First-principles data

Task: estimate the harmonic transition-state theory on optB88-vdW//rev-vdW-DF2 result for the reaction Mo(CH2CHCH2)Cp(CO)2* → Mo(CH2CHCH2)Cp(CO)* + CO* on Mo(321) (remark: the same calculation in rev-vdW-DF2 missed its lab check on barriers; an adsorbate's ring lies on the surface, and has nearly left its metal).
Answer: decadic logarithm of the forward rate coefficient in s⁻¹ at 200 °C 8.7, decadic logarithm of the forward rate coefficient in s⁻¹ at 300 °C 9.5, decadic logarithm of the forward rate coefficient in s⁻¹ at 400 °C 10.2 and log10 of the backward rate constant in site⁻¹ s⁻¹ at 300 °C and unit coverages 1.4

Task: estimate the harmonic transition-state theory on optB88-vdW//rev-vdW-DF2 result for Ni(iPr-amd)2* -> Ni(CH$_3$CH(CH$_2$)NC(CH$_3$)NCH(CH$_3$)CH$_3$)(iPr-amd)* + H* on NiAl(110) (Al/Ni termination) precovered with 1.8 CH$_3$CH(CH$_2$)CH$_3$ per nm² (1.64 nm² cell, iPr-amd: N,N'-diisopropylacetamidinate) (remark: the same calculation in rev-vdW-DF2 missed its lab check on clean surfaces' barriers; may be too fast, as any rise to the separated fragments isn't counted).
Answer: decadic logarithm of the forward rate coefficient in s⁻¹ at 200 °C 2.0, decadic logarithm of the forward rate coefficient in s⁻¹ at 300 °C 3.9 and decadic logarithm of the forward rate coefficient in s⁻¹ at 400 °C 5.3

Task: estimate the harmonic transition-state theory on r²SCAN+rVV10//rev-vdW-DF2 result for the reaction Hf(MeCp)2(NH2)* + H* → Hf(MeCp)(NH2)* + MeCpH* on Hf/N-terminated HfN(100) (MeCpH: 1-methylcyclopentadiene) (remark: the same calculation in rev-vdW-DF2 missed its lab check on barriers; the saddle is only one stage's, and another may be higher; DFT didn't follow the whole path).
Answer: log10 k$_{fwd}$ (s⁻¹ per site, unit coverages) at 200 °C -1.6, log10 k$_{fwd}$ (s⁻¹ per site, unit coverages) at 300 °C 1.0, log10 k$_{fwd}$ (s⁻¹ per site, unit coverages) at 400 °C 2.8 and log10 of the backward rate constant in site⁻¹ s⁻¹ at 300 °C and unit coverages 1.3

Task: estimate the harmonic transition-state theory on RPBE//rev-vdW-DF2 result for the H-transfer step from adsorbed CHCCHCHCCH$_2$C to the Ir(100) surface, CHCCHCHCCH$_2$C* → CCH$_2$CCHCHCC* + H*.
Answer: decadic logarithm of the forward rate coefficient in s⁻¹ at 200 °C 3.4, decadic logarithm of the forward rate coefficient in s⁻¹ at 300 °C 5.1, decadic logarithm of the forward rate coefficient in s⁻¹ at 400 °C 6.4 and log10 of the backward rate constant in site⁻¹ s⁻¹ at 300 °C and unit coverages 6.9

Task: estimate the harmonic transition-state theory on optB88-vdW//rev-vdW-DF2 result for the surface reaction Ti(CH$_3$)Cl$_3$* + SiI$_3$* → Ti(CH$_3$)Cl$_2$* + SiClI$_3$* on an Si/Ti-terminated (131) slab of the C54 polymorph of TiSi$_2$ (axes a < b < c) (remark: the same calculation in rev-vdW-DF2 missed its lab check on barriers; the barrier may be far too high, as the top wasn't joined to the reactant; no saddle, as the path falls straight to the products; a reactant or product has no intact minimum).
Answer: log10 k$_{fwd}$ (s⁻¹ per site, unit coverages) at 200 °C -6.0, log10 k$_{fwd}$ (s⁻¹ per site, unit coverages) at 300 °C -2.7 and log10 k$_{fwd}$ (s⁻¹ per site, unit coverages) at 400 °C -0.3

Q: What does harmonic transition-state theory on r²SCAN+rVV10//rev-vdW-DF2 give for the reaction RhCl(CO)2* → RhCl(CO)* + CO* on Si-terminated MnP-type RhSi(011) (axes b < a < c) precovered with 12.6 Si per nm² (1.58 nm² cell) (remark: the same calculation in rev-vdW-DF2 missed its lab check on clean surfaces' barriers; the surface itself rearranges; an adsorbed state may be short-lived; it may split as it lands; the search may have missed a lower arrangement of the layer; only an estimate, as no saddle converged; may be too fast, as any rise to the separated fragments isn't counted)?
A: The decadic logarithm of the forward rate coefficient in s⁻¹ at 200 °C is 0.1, the decadic logarithm of the forward rate coefficient in s⁻¹ at 300 °C is 2.5 and the decadic logarithm of the forward rate coefficient in s⁻¹ at 400 °C is 4.2.

Q: What does harmonic transition-state theory on optB88-vdW//rev-vdW-DF2 give for the reaction SiCl$_3$N(C(CH$_3$)(NCH(CH$_3$)$_2$))(CH(CH$_3$)$_2$)* → iPr-amd* + SiCl$_3$* on Ni/Si-terminated NiSi(010) (axes b < a < c) (iPr-amd: N,N'-diisopropylacetamidinate) (remark: the same calculation in rev-vdW-DF2 missed its lab check on barriers; a lower, chelated state may have been missed; the path may rise further; only an estimate, as no saddle converged)?
A: The decadic logarithm of the forward rate coefficient in s⁻¹ at 200 °C is 1.7, the decadic logarithm of the forward rate coefficient in s⁻¹ at 300 °C is 3.5 and the decadic logarithm of the forward rate coefficient in s⁻¹ at 400 °C is 4.8.

Q: What does harmonic transition-state theory on rev-vdW-DF2 give for the reaction CpH* → (Cp)* + H* on Al/Cu-terminated η2-CuAl(001) (axes b < c < a) (remark: this method missed its lab check on barriers)?
A: The decadic logarithm of the forward rate coefficient in s⁻¹ at 200 °C is 5.6, the decadic logarithm of the forward rate coefficient in s⁻¹ at 300 °C is 7.0, the decadic logarithm of the forward rate coefficient in s⁻¹ at 400 °C is 8.0, the log10 of the backward rate constant in site⁻¹ s⁻¹ at 300 °C and unit coverages is 6.4 and the common logarithm of the reaction probability per molecule striking the surface from the gas at 300 °C is 0.0.

Task: estimate the harmonic transition-state theory on rev-vdW-DF2 result for SiI$_3$OH* → SiI$_3$* + OH* on the Mo/Si-terminated tetragonal MoSi$_2$(110) surface (remark: this method missed its lab check on barriers).
Answer: decadic logarithm of the forward rate coefficient in s⁻¹ at 200 °C -0.1, decadic logarithm of the forward rate coefficient in s⁻¹ at 300 °C 2.1, decadic logarithm of the forward rate coefficient in s⁻¹ at 400 °C 3.7, log10 of the backward rate constant in site⁻¹ s⁻¹ at 300 °C and unit coverages 2.6 and common logarithm of the reaction probability per molecule striking the surface from the gas at 300 °C 0.0

Task: estimate the harmonic transition-state theory on optB88-vdW//rev-vdW-DF2 result for the reaction Zr(CH2)* → Zr* + CH2* on Al-terminated D023-ZrAl3(110) (remark: the same calculation in rev-vdW-DF2 missed its lab check on barriers).
Answer: decadic logarithm of the forward rate coefficient in s⁻¹ at 200 °C 4.0, decadic logarithm of the forward rate coefficient in s⁻¹ at 300 °C 5.5, decadic logarithm of the forward rate coefficient in s⁻¹ at 400 °C 6.6 and log10 of the backward rate constant in site⁻¹ s⁻¹ at 300 °C and unit coverages 5.5

Task: estimate the harmonic transition-state theory on optB88-vdW//rev-vdW-DF2 result for SiH$_2$I$_2$* → SiHI$_2$* + H* over Ni-terminated δ-Ni$_2$Si(100) (axes b < a < c) in the presence of 5.7 Cl per nm² (1.05 nm² cell) (remark: the same calculation in rev-vdW-DF2 missed its lab check on clean surfaces' barriers; an adsorbed state may be short-lived; it may split as it lands).
Answer: decadic logarithm of the forward rate coefficient in s⁻¹ at 200 °C 9.8, decadic logarithm of the forward rate coefficient in s⁻¹ at 300 °C 10.3 and decadic logarithm of the forward rate coefficient in s⁻¹ at 400 °C 10.6

Q: What does harmonic transition-state theory on RPBE//rev-vdW-DF2 give for the SiH$_2$N(CH$_3$)$_2$–H bond-breaking step SiH$_3$N(CH$_3$)$_2$* → SiH$_2$N(CH$_3$)$_2$* + H* on Si-terminated CoSi$_2$(111) with 0.7 iPr-dad nm⁻² preadsorbed (1.49 nm² cell, iPr-dad: 1,4-diisopropyl-1,4-diazabutadiene) (remark: it may split as it lands; the saddle is mainly another motion than the bond's breaking; may be too fast, as any rise to the separated fragments isn't counted; the reactant is unbound in this method, so this means little)?
A: The decadic logarithm of the forward rate coefficient in s⁻¹ at 200 °C is 7.8, the decadic logarithm of the forward rate coefficient in s⁻¹ at 300 °C is 8.6 and the decadic logarithm of the forward rate coefficient in s⁻¹ at 400 °C is 9.2.

Task: estimate the harmonic transition-state theory on rev-vdW-DF2 result for cyclo[CH(SiI$_2$)CHCHCHCH]* -> (Cp)* + SiI$_2$* on Si-terminated Mo$_5$Si$_3$(110) (remark: this method missed its lab check on barriers).
Answer: decadic logarithm of the forward rate coefficient in s⁻¹ at 200 °C 3.9, decadic logarithm of the forward rate coefficient in s⁻¹ at 300 °C 5.6, decadic logarithm of the forward rate coefficient in s⁻¹ at 400 °C 6.8 and log10 of the backward rate constant in site⁻¹ s⁻¹ at 300 °C and unit coverages 7.0

Task: estimate the harmonic transition-state theory on r²SCAN+rVV10//rev-vdW-DF2 result for the reaction cyclo[CH2CH2CHCHCH2CHCHCH]* → cyclo[CH2CHCHCH2CHCHCHCH]* + H* on Al/Cu-terminated θ-CuAl2(101) (remark: the same calculation in rev-vdW-DF2 missed its lab check on barriers).
Answer: decadic logarithm of the forward rate coefficient in s⁻¹ at 200 °C 2.9, decadic logarithm of the forward rate coefficient in s⁻¹ at 300 °C 4.7 and decadic logarithm of the forward rate coefficient in s⁻¹ at 400 °C 6.1

Task: estimate the harmonic transition-state theory on rev-vdW-DF2 result for the reaction AlI3* → AlI2* + I* on Al/Rh-terminated RhAl(110) precovered with 3.0 PF3 per nm² (1.01 nm² cell) (remark: this method missed its lab check on clean surfaces' barriers; a bond is so stretched that an adsorbate may be little more than its pieces; an adsorbed state may be short-lived; it may split as it lands; the layer rearranges into a higher form than its reference, and a lower one may exist; no saddle, as the path falls straight to the products; may be too fast, as any rise to the separated fragments isn't counted).
Answer: decadic logarithm of the forward rate coefficient in s⁻¹ at 200 °C 10.5, decadic logarithm of the forward rate coefficient in s⁻¹ at 300 °C 10.9 and decadic logarithm of the forward rate coefficient in s⁻¹ at 400 °C 11.1

Q: What does harmonic transition-state theory on rev-vdW-DF2 give for the surface reaction CH$_3$N(CH)CH$_2$CH$_2$N(CH$_3$)CH$_3$_ads → CH$_3$N(CH$_3$)CH$_2$CH$_2$NCH$_3$_ads + CH_ads on Ni$_2$Al$_3$(10-11), Al termination (remark: this method missed its lab check on barriers)?
A: The decadic logarithm of the forward rate coefficient in s⁻¹ at 200 °C is 5.7, the decadic logarithm of the forward rate coefficient in s⁻¹ at 300 °C is 7.1, the decadic logarithm of the forward rate coefficient in s⁻¹ at 400 °C is 8.1 and the log10 of the backward rate constant in site⁻¹ s⁻¹ at 300 °C and unit coverages is -8.6.

Q: What does harmonic transition-state theory on optB88-vdW//rev-vdW-DF2 give for the reaction Rh(EtCp)(CO)2* → Rh(EtCp)(CO)* + CO* on Rh(111) precovered with 10.2 H per nm² (1.57 nm² cell) (remark: the same calculation in rev-vdW-DF2 missed its lab check on clean surfaces' barriers; may be too fast, as any rise to the separated fragments isn't counted)?
A: The decadic logarithm of the forward rate coefficient in s⁻¹ at 200 °C is 13.0, the decadic logarithm of the forward rate coefficient in s⁻¹ at 300 °C is 13.0, the decadic logarithm of the forward rate coefficient in s⁻¹ at 400 °C is 13.0 and the log10 of the reactive sticking coefficient at 300 °C, neglecting site blocking by the layer is 0.0.

Q: What does harmonic transition-state theory on rev-vdW-DF2 give for the reaction Ru(tmm)(CO)3* → Ru(CH2C(CH)CH2)(CO)3* + H* on Al-terminated RuAl(100) precovered with 5.0 C2H5 per nm² (1.61 nm² cell, tmm: trimethylenemethane) (remark: this method missed its lab check on clean surfaces' barriers; may be too fast, as any rise to the separated fragments isn't counted)?
A: The decadic logarithm of the forward rate coefficient in s⁻¹ at 200 °C is -12.6, the decadic logarithm of the forward rate coefficient in s⁻¹ at 300 °C is -8.4, the decadic logarithm of the forward rate coefficient in s⁻¹ at 400 °C is -5.4 and the log10 of the reactive sticking coefficient at 300 °C, neglecting site blocking by the layer is -22.7.

Task: estimate the harmonic transition-state theory on RPBE//rev-vdW-DF2 result for Al–N(CH$_3$)$_2$ bond cleavage in Al(N(CH$_3$)$_2$)(Cp)* to give Al(Cp)* and N(CH$_3$)$_2$* on the Al/Ir-terminated (110) surface of IrAl (remark: an adsorbate's ring lies on the surface, and has nearly left its metal; the barrier may be far too high, as the path may not begin at the reactant's lowest pose).
Answer: decadic logarithm of the forward rate coefficient in s⁻¹ at 200 °C 3.0, decadic logarithm of the forward rate coefficient in s⁻¹ at 300 °C 4.9 and decadic logarithm of the forward rate coefficient in s⁻¹ at 400 °C 6.2

Task: estimate the harmonic transition-state theory on r²SCAN+rVV10//rev-vdW-DF2 result for the reaction HCOOH* → HCO* + OH* on Ru(0001) precovered with 1.3 hfac per nm² (1.59 nm² cell, hfac: hexafluoroacetylacetonate) (remark: the same calculation in rev-vdW-DF2 missed its lab check on clean surfaces' barriers; an adsorbed state may be short-lived).
Answer: decadic logarithm of the forward rate coefficient in s⁻¹ at 200 °C 8.5, decadic logarithm of the forward rate coefficient in s⁻¹ at 300 °C 9.2 and decadic logarithm of the forward rate coefficient in s⁻¹ at 400 °C 9.7

Q: What does harmonic transition-state theory on optB88-vdW//rev-vdW-DF2 give for the reaction CHCHC* → CHC* + CH* on Si/Ti-terminated Ti5Si3(0001) (remark: the same calculation in rev-vdW-DF2 missed its lab check on barriers; the program warned about an electronic state)?
A: The decadic logarithm of the forward rate coefficient in s⁻¹ at 200 °C is 0.2, the decadic logarithm of the forward rate coefficient in s⁻¹ at 300 °C is 2.4, the decadic logarithm of the forward rate coefficient in s⁻¹ at 400 °C is 4.0 and the log10 of the backward rate constant in site⁻¹ s⁻¹ at 300 °C and unit coverages is -6.3.

Task: estimate the harmonic transition-state theory on RPBE//rev-vdW-DF2 result for Si$_3$H$_8$* → SiH$_3$SiH$_2$* + SiH$_3$* on Si-terminated Mo$_3$Si(110) with 3.0 CO nm⁻² preadsorbed (1.35 nm² cell) (remark: it may split as it lands).
Answer: decadic logarithm of the forward rate coefficient in s⁻¹ at 200 °C 8.6, decadic logarithm of the forward rate coefficient in s⁻¹ at 300 °C 9.4 and decadic logarithm of the forward rate coefficient in s⁻¹ at 400 °C 9.9

Q: What does harmonic transition-state theory on optB88-vdW//rev-vdW-DF2 give for the reaction Ni(cyclo[C(CHCH3)CHCHCHCH])(EtCp)* → Ni(EtCp)* + cyclo[C(CHCH3)CHCHCHCH]* on Ni(111) (remark: the same calculation in rev-vdW-DF2 missed its lab check on barriers; an adsorbate's ring lies on the surface, and has nearly left its metal)?
A: The decadic logarithm of the forward rate coefficient in s⁻¹ at 200 °C is 10.7, the decadic logarithm of the forward rate coefficient in s⁻¹ at 300 °C is 11.1 and the decadic logarithm of the forward rate coefficient in s⁻¹ at 400 °C is 11.5.

Task: estimate the harmonic transition-state theory on r²SCAN+rVV10//rev-vdW-DF2 result for the surface reaction CCHCHCHCO_ads → CHCHCHC_ads + CO_ads over Pt(111) (remark: the same calculation in rev-vdW-DF2 missed its lab check on barriers).
Answer: decadic logarithm of the forward rate coefficient in s⁻¹ at 200 °C 7.1, decadic logarithm of the forward rate coefficient in s⁻¹ at 300 °C 8.3, decadic logarithm of the forward rate coefficient in s⁻¹ at 400 °C 9.2 and log10 of the backward rate constant in site⁻¹ s⁻¹ at 300 °C and unit coverages 2.5

Task: estimate the harmonic transition-state theory on r²SCAN+rVV10//rev-vdW-DF2 result for splitting of W(CH₃)Br₄* into co-products WBr₄* and CH₃* on the (110) face of tungsten (remark: the same calculation in rev-vdW-DF2 missed its lab check on barriers; the saddle has no imaginary mode on a rigid slab; further bonds break past the saddle).
Answer: decadic logarithm of the forward rate coefficient in s⁻¹ at 200 °C 12.5, decadic logarithm of the forward rate coefficient in s⁻¹ at 300 °C 12.4 and decadic logarithm of the forward rate coefficient in s⁻¹ at 400 °C 12.4

Q: What does harmonic transition-state theory on r²SCAN+rVV10//rev-vdW-DF2 give for the elementary step SiH$_2$Br* → SiH$_2$* + Br* on the Si-terminated (210) surface of HfSi (cell with b < c < a) (remark: the same calculation in rev-vdW-DF2 missed its lab check on barriers)?
A: The decadic logarithm of the forward rate coefficient in s⁻¹ at 200 °C is 9.0, the decadic logarithm of the forward rate coefficient in s⁻¹ at 300 °C is 9.6, the decadic logarithm of the forward rate coefficient in s⁻¹ at 400 °C is 10.0 and the log10 of the backward rate constant in site⁻¹ s⁻¹ at 300 °C and unit coverages is 6.3.